At the HSE06+D3 level, ScGeSe₃ (No. 148) shows a volume of 23 Å³/atom.
According to r²SCAN, Ge₂Ta₄N₃ (No. 187) has a formation energy of -0.8 eV/atom.
At the G0W0@r2SCAN level, Ta₂Ti₂O₉ (No. 15) (start: r²SCAN) shows a least direct gap by G0W0 from r2SCAN of 4.03 eV and an excess of the least direct gap over the band gap by G0W0 from r2SCAN of 0.00 eV.
According to r²SCAN, Al₃RuCo₂ (112̄0) (No. 164) (nonmagnetic calculation) has a surface energy of 2.6 J/m2.